First-principles data

Au3Al2 in R-3m, neutral Au monovacancy (12-fold site), 35-atom cell, Au-rich; r2SCAN; defect formation enthalpy ΔH_f 0.8 eV
CaGa2SiN4 in I-42m, (100)-oriented surface, 12.3 Å film; PBEsol; E_vac − E_VBM 5.4 eV
Ca3Mg2Ga4 in C2/m, (010)-oriented surface, 9.0 Å film; PBEsol; mean density of states in a window of roughly ±0.2 eV centred on E_F 0.572 states/eV per atom
LaNiBi in F-43m, (110) surface, 11.7 Å film; r2SCAN+rVV10; E_vac − E_VBM 3.5 eV
Sc3NiAl3Si2 in P-62m, (10-10)-oriented surface, 17.0 Å film; HISS; calculated band gap 0.0 eV
Zr3AlCN in P-3m1, neutral C vacancy, 36-atom cell; N12; mean density of states in a window of roughly ±0.4 eV centred on E_F 0.455 states/eV per atom
stibnite Sb2S3 in Pnma, Ta substituting for Sb (5-fold site), 1 in 16; r2SCAN+rVV10 (remark: doubtful: the moment doesn't fit the electron count, so bands are partly filled on this k-mesh); net spin magnetisation per cell 0.889 μ_B; maximum spin magnetic moment on a single atom 0.392 μ_B
Cu2InAlTe4 in I-42m; optPBE-vdW; electron band mass 0.05 m0
Sc4FeGa, thin film exposing the (010) face, about 12 Å thick (on the ordered crystal's own axes); HSE06; mean density of states in a window of roughly ±0.2 eV centred on E_F 0.596 states/eV per atom
KBa2BiO5 in Immm, (100)-oriented surface, 8.6 Å film; HISS+SOC; calculated band gap 3.5 eV
MgCd2Zn3S6 in P3m1, As-on-S substitution (site 3 of 6), 1 in 24; r2SCAN+D4 (remark: doubtful: it includes the strain energy of another functional's geometry); ΔE_sub 2.6 eV
ScTiPd2 in P4/mmm, neutral Pd monovacancy, 32-atom cell, from the pure elements; r2SCAN; defect formation enthalpy ΔH_f 2.1 eV
LuAlH4F2 in I4/mmm; HSE06 (remark: doubtful: the cell and its end members may not have kept one structure); energy of mixing ΔE_mix (reference states: LuAlF6 and LuAlH6, both in space group Fm-3m) 9.871 meV atom⁻¹
Au8Ga3Sn2 in C2/m, Zn-on-Ga substitution (8-fold site), 1 in 6; PBEsol; ΔE_sub 0.2 eV
LiCaBi in Pnma, (100) surface, 7.7 Å film; HSE06; CBM depth below vacuum 2.9 eV
NbPdSi in P-62m; PET-OMat-S (machine-learned potential) (remark: without LO-TO splitting); highest phonon wavenumber at q = 0 (without LO–TO splitting) 348 cm-1
NiCu3Al in R3m; r2SCAN; mean density of states in a window of roughly ±0.2 eV centred on E_F 0.486 states/eV per atom; maximum spin magnetic moment on a single atom 0.300 μ_B
Bi2Te3, neutral Bi monovacancy (5-fold site) in a sheet, 30-atom cell; HSE12; calculated max. energy gap near E_F 1.230 eV; calculated energy gap between occupied and unoccupied states 1.230 eV; net spin magnetisation per cell 1 μ_B; maximum spin magnetic moment on a single atom 0.394 μ_B
Ba2MgP2 in Ibam, S-on-P substitution, 1 in 12; LDA (remark: doubtful: it includes the strain energy of another functional's geometry); ΔE_sub -1.3 eV
TaNb3Mo in P-1, (100) surface, 10.3 Å film; r2SCAN; work function Φ 3.8 eV
BaPdGeSi2 in I4mm; MACE-MPA-0 (machine-learned potential); ΔH_f -0.5 eV/atom
Cd6Zn2Se5Te3 in P3m1; LC-ωPBE; calculated max. energy gap near E_F 5.645 eV; calculated energy gap between occupied and unoccupied states 5.645 eV
NiNbO4 in C2/m; r2SCAN; cell volume per atom 12 Å³/atom
BaCa2Au2 in I4/mmm; PBEsol; mean density of states in a window of roughly ±0.4 eV centred on E_F 0.749 states/eV per atom